{"compound": "PdSn(BO3)2", "space_group": "P-1", "method": "r2SCAN", "bulk elastic modulus [GPa]": 140}
{"compound": "Ba2YScO5", "space_group": "Cmc21", "method": "r2SCAN", "O 2p orbital occupancy per atom": 5.2, "DOS-weighted average of E − E_VBM over occupied O 2p states [eV]": -1.26}
{"compound": "HfTiSe4", "space_group": "C2/m", "method": "HSE06", "computed minimum direct energy gap [eV]": 0.46, "computed band gap with SOC [eV]": 0.27, "computed lowest direct bandgap including spin-orbit interaction [eV]": 0.27}
{"compound": "Ta5GaB2", "space_group": "I4/mcm", "method": "r2SCAN", "Ta 5d orbital occupancy per atom": 3.9, "tantalum 5d band centre (filled states only, Fermi level at zero) [eV]": -2.22, "Ga 4s orbital occupancy per atom": 1.1, "gallium 4s band centre (filled states only, Fermi level at zero) [eV]": -7.30, "Ga 4p orbital occupancy per atom": 2.6, "gallium 4p band centre (filled states only, Fermi level at zero) [eV]": -2.76}
{"compound": "lanthanum orthotellurate", "space_group": "P2_12_12_1", "method": "r2SCAN", "incompressibility K [GPa]": 115}
{"compound": "RaAl2Se4", "space_group": "I422", "method": "r2SCAN+rVV10", "Al 3p orbital occupancy per atom": 1.7, "Se 4p orbital occupancy per atom": 4.8, "DOS-weighted average of E − E_VBM over occupied Se 4p states [eV]": -1.54}
{"compound": "HfPd2Au4", "space_group": "C2/m", "method": "r2SCAN", "formation energy from the elements [eV per atom]": -0.38}
{"compound": "ThV2O7·2H2O", "space_group": "P-1", "method": "r2SCAN", "me* (10° from c*) [m_0]": 3.8, "electron m* at 21° relative to [110] [m_0]": 7.9, "electron eff. mass (22° off the (100) normal) [m_0]": 19}
{"compound": "CrMo2Se2S4", "space_group": "R3m", "method": "r2SCAN+rVV10", "me* (DOS) [m_0]": 3.7, "effective conduction band density of states (300 K) [cm^-3]": 1.8e+20, "ΔE to next CB (same spin) [eV]": 0.00, "hole mass [m_0]": 0.95, "valence-band density-of-states effective mass [m_0]": 0.88, "effective density of states at the valence band edge at 300 K [cm^-3]": 2.1e+19}
{"compound": "Na2Mn(SO4)2", "space_group": "C2/c", "method": "r2SCAN+U shifted to the HSE06 gap", "refractive index extrapolated to infinite wavelength": 1.59, "ε∞": 2.53, "n at 589 nm": 1.60, "static electronic birefringence": 0.010, "birefringence at a wavelength of 589 nm": 0.011, "Abbe number": 74}
{"compound": "Hf3CrCo8", "space_group": "R3m", "method": "r2SCAN", "volume magnetization μ0M [T]": 0.98, "spin polarization at EF [%]": -55}
{"compound": "CdSb6S8I4", "space_group": "P-1", "method": "r2SCAN + spin-orbit coupling", "SOC-induced valence-band spin splitting [meV]": 0.00, "k-linear spin-splitting coefficient of the valence band [eV Å]": 0.00, "spin-splitting energy ΔE (CB) [meV]": 0.00, "k-linear conduction-band spin-splitting coefficient [eV Å]": 0.00}
{"compound": "Mn5Ge", "space_group": "Cmmm", "method": "r2SCAN", "bulk elastic modulus [GPa]": 73}
{"compound": "TaVPt6", "space_group": "P4/mmm", "method": "r2SCAN", "μ_Ta [μ_B]": 0.08, "μ_V [μ_B]": 1.99}
{"compound": "RbKGeTeSe2", "space_group": "C2/m", "method": "r2SCAN+rVV10", "dNN(Ge–Se) [Å]": 2.31, "dNN(Ge–Te) [Å]": 2.64, "dNN(K–Se) [Å]": 3.32, "dNN(Rb–Se) [Å]": 3.38}
{"compound": "NaYbCl4", "space_group": "P2/c", "method": "r2SCAN+rVV10", "mean Bader basin volume V_Bader of Na [Å^3]": 9.1, "mean Bader basin volume V_Bader of Yb [Å^3]": 13.9, "mean Bader basin volume V_Bader of Cl [Å^3]": 33.1}
{"compound": "BaLa2Zn6", "space_group": "P6/mmm", "method": "r2SCAN", "Ba-5d N(EF) per eV per Ba atom": 0.96, "La-5d N(EF) per eV per La atom": 1.63, "La-4f N(EF) per eV per La atom": 0.15, "Zn-3d N(EF) per eV per Zn atom": 0.010}
{"compound": "CuMg2AlSe4", "space_group": "I-42m", "method": "r2SCAN", "EFG Vzz (Se) [×10²¹ V/m²]": 11.5, "EFG asymmetry parameter η at the Se site": 0.41}
{"compound": "Y3Pd2Cu4", "space_group": "C2/m", "method": "r2SCAN", "bandwidth of hyperbolic dispersion [eV]": 0.00, "mean imaginary part of the interband dielectric function from 800 to 2500 nm": 35}
{"compound": "KCrP2Se2S5", "space_group": "C2", "method": "r2SCAN+rVV10", "atomic volume [Å^3/atom]": 23.9}
{"compound": "Sn6AsTe3Se2", "space_group": "C2/m", "method": "r2SCAN+rVV10", "Fermi-level density of states g(EF) in the presence of SOC [per eV per atom]": 0.32}
{"compound": "KZnMnBr5", "space_group": "C2/c", "method": "r2SCAN+U+rVV10 shifted to the HSE06 gap", "589 nm refractive index along an indicatrix axis inclined at 6° to a": 1.87, "refractive index along the b axis at 589 nm": 1.88, "index of refraction at 589 nm almost perpendicular to the ab-plane": 1.91}
{"compound": "Cs2Co(CO3)2", "space_group": "C2/m", "method": "r2SCAN+U+rVV10", "CBM effective mass [m_0]": 48.00}
{"compound": "YAgIn", "space_group": "Pnma", "method": "r2SCAN", "mean Bader basin volume V_Bader of Y [Å^3]": 17.4, "mean Bader basin volume V_Bader of Ag [Å^3]": 26.1, "mean Bader basin volume V_Bader of In [Å^3]": 27.1}